Calculated properties

Crystal	System	Theory	Remark	E_f + E_m (lowest formation energy, long-range migration barrier), q = +2 [eV]
oxygen vacancy in amorphous In–Ga–Zn–O (In:Ga:Zn = 5:1:3)	168-atom sample no. 4, Fermi level at the conduction band minimum, against ½O2	DD-PBE0	a learned potential made the glass; not checked against measurements; corrected for the glass's own relaxation	3.99
oxygen vacancy in amorphous Ga2O3	180-atom sample no. 6, Fermi level at the conduction band minimum, against ½O2	HSE06 (relaxed in HSE06)	a learned potential made the glass; not checked against measurements; corrected for the glass's own relaxation	5.22
oxygen vacancy in amorphous indium–gallium oxide (In:Ga atomic ratio 1:2)	180-atom sample no. 7, Fermi level at the conduction band minimum, against ½O2	DD-PBE0	a learned potential made the glass; not checked against measurements	4.98
oxygen vacancy in amorphous indium–zinc oxide (In:Zn atomic ratio 5:1)	174-atom sample no. 5, Fermi level at the conduction band minimum, against ½O2	r2SCAN	a learned potential made the glass; not checked against measurements; corrected for the glass's own relaxation	2.08